DFT results

| formula | space group | system | functional | remark | result | observed |
|---|---|---|---|---|---|---|
| intermetallic Ti₃Ag₄ | I4/mmm | - | optB88-vdW | - | density of states within about 0.4 eV of the Fermi level 0.698 states/eV per atom; spin polarisation near the Fermi level 8.23 %; largest spin moment on one atom 0.652 μB | - |
| intermetallic Ag₃Cu₂ | R-3m | - | r2SCAN meta-GGA | - | lattice constant a 2.811 Å; lattice constant c 33.15 Å; density 9.901 g/cm³; mean distance to the nearest neighbour 2.630 Å; shortest distance between two atoms 2.470 Å | - |
| (110)-oriented intermetallic LaAgInGa surface | F-43m | 12.6 Å film | DFT-LDA | doubtful: it includes the strain energy of another functional's geometry | surface energy 0.94 J/m2 | - |
| Pd₈SbTe₂ | - | (100)-cut slab, about 7 Å thick (on the ordered crystal's own axes), with S for the outermost Te | HSE06 hybrid DFT | - | density of states within about 0.2 eV of the Fermi level 0.247 states/eV per atom | - |
| (001)-oriented intermetallic Ti₅Ir₆Zn surface | Immm | 6.2 Å film | r2SCAN+D3(BJ)-ATM | - | work function 4.76 eV | - |
| hafnium tantalum niobium carbide (Hf₂TaNbC₄) | I4/mmm | - | r2SCAN meta-GGA | - | density of states within about 0.4 eV of the Fermi level 0.262 states/eV per atom | - |
| scandium indium gallium nitride (Sc₃In₃Ga₂N₈) | C2/m | neutral N monovacancy (site 1 of 5), 48-atom cell, from the pure elements | r2SCAN meta-GGA | - | defect formation energy 2.74 eV | - |
| palladium bismuth sulfide (Pd₃Bi₂S₂) | I2₁3 | W at the Bi position, 1 in 8 | r2SCAN meta-GGA | - | density of states within about 0.4 eV of the Fermi level 0.446 states/eV per atom | - |
| palladium copper gallium oxide (PdCuGaO₄) | Imma | neutral Ga monovacancy, 28-atom cell, from the pure elements | MACE-MPA-0 (machine-learned potential) | - | defect formation energy 5.02 eV | - |
| intermetallic Rh₅CuAl₄ | P4/mmm | - | r2SCAN meta-GGA | - | density of states within about 0.4 eV of the Fermi level 0.355 states/eV per atom | - |
| hafnium vanadium antimonide (Hf₆VSb₂) | P-62m | - | MACE-MPA-0 (machine-learned potential) | - | volume 21.2 Å³/atom | - |
| manganese rhodium cobalt silicide (MnRhCoSi) | F-43m | - | MACE-MPA-0 (machine-learned potential) | - | energy of formation -0.48 eV/atom | - |
| MgHfNi2Bi2 | I-42d | - | r2SCAN meta-GGA | - | energy of formation -0.36 eV/atom | - |
| (110)-oriented intermetallic Hf₅MnFe₄ surface | P4/mmm | 6.6 Å film | HSE06 hybrid DFT | - | density of states within about 0.2 eV of the Fermi level 0.444 states/eV per atom; spin polarisation near the Fermi level -3.64 %; largest spin moment on one atom 3.924 μB | - |
| Be2CuGaSe4 | I-42m | Mg substituting for Cu, 1 in 4 | HSE06 hybrid DFT | - | calculated widest gap near the Fermi level 2.253 eV; calculated gap between filled and empty levels 0.000 eV | - |
| (010)-oriented intermetallic WPt₂ surface | Immm | 7.9 Å film | DFT (PBEsol) | - | surface energy 3.28 J/m2 | - |
| (101)-oriented intermetallic Ti₄FeZn surface | P4/mmm | 11.3 Å film | r2SCAN meta-GGA | doubtful: it includes the strain energy of another functional's geometry | surface energy 2.34 J/m2 | - |
| strontium silver copper phosphide (Sr₂AgCu₃P₄) | P-4m2 | neutral Cu monovacancy (4-fold site), 30-atom cell, from the pure elements | r2SCAN meta-GGA | - | defect formation energy 0.61 eV | - |
| platinum indium phosphide (Pt₄InP) | P4/mmm | neutral Pt monovacancy, 24-atom cell, from the pure elements | MACE-MPA-0 (machine-learned potential) | - | defect formation energy 0.92 eV | - |
| ZrTi4Co | P4/mmm | - | DFT-LDA | - | density of states within about 0.2 eV of the Fermi level 1.066 states/eV per atom; largest spin moment on one atom 0.000 μB | - |
| intermetallic RuCo₂Ni₂Al₅ | Amm2 | - | SOGGA | doubtful: it includes the strain energy of another functional's geometry | energy of formation -0.64 eV/atom | - |
| LiLuF₄ (lutetium lithium fluoride) | I4₁/a | - | DFT (PBEsol) | - | mean electron mass 0.55 m_e | - |
| Fr₃K₂AgSbP | R3m | - | r2SCAN meta-GGA | doubtful | hole mass (harmonic mean over directions) 1.264 m_e | - |
| α-Ga2O3 | R-3c | (11-20) surface, 10.0 Å film | DFT (PBEsol) | - | calculated smallest direct gap 1.564 eV | bulk Ga2O3 (corundum, R-3c): smallest direct gap 5.32 eV |
| intermetallic Ca₂YZn₃ | P4/mmm | - | HSE06 hybrid DFT | - | density of states within about 0.2 eV of the Fermi level 0.532 states/eV per atom | - |
| Ge₂PtS₂Te₂ | - | two-dimensional (2D) nanosheet | SG4 | - | electron affinity 4.84 eV | - |
| BaSrTe2 | R3m | (11-20) surface, 9.4 Å film | r2SCAN+D4 | - | ionization energy 4.40 eV | - |
| NaMnSi₂O₆ pyroxene | - | - | r2SCAN+rVV10 | - | largest spin moment on one atom 3.440 μB | - |
| intermetallic Pt₃Cu₇ | C2/m | - | PET-OMat-S (machine-learned potential) | - | bulk modulus 175 GPa | - |
| AlSi2O6 | C222 | Ga substituting for Al, 1 in 4 | DFT (PBEsol) | - | density of states within about 0.4 eV of the Fermi level 0.635 states/eV per atom | - |
| beta-MoSi2 | P6222 | Ru substituting for Si, 1 in 18 | r2SCAN+D3(BJ)-ATM | - | substitution energy 2.13 eV | - |
| CrMnSb₂O₈ | Cmmm | - | DFT (PBEsol) | not the ground state | net moment 0.55 μB/atom | - |